Calculated properties

Calculations on O migration by the interstitial mechanism in Ta (Im-3m) (bcc) with r²SCAN yield a migration barrier (in all three dimensions) of 1.08 eV.
With r2SCAN+rVV10, we obtain for Sn3Te4(0001) surface (R-3m) (outermost layer Te, subsurface Sn) an outer atoms move out from slab middle (Te) of -0.01 Å.